At the r2SCAN level, an O atom (bonded to 1 In, 1 Ga and 1 Zn; 3.10 Å from the defect) at an O vacancy holding one H (charge +1; as H on metal; the missing O was bonded to 2 In, 1 Ga and 1 Zn; nearest metals Ga at 1.8 Å, Zn at 2.2 Å, In at 2.6 Å, In at 2.8 Å and Ga at 3.3 Å) in amorphous InGaZnO4 quenched at 270 K/ps (remark: such values missed their lab check; a learned potential made the glass) shows a ¹⁷O NMR quadrupolar coupling parameter C_Q of 5.65 MHz and a η_Q of 0.15.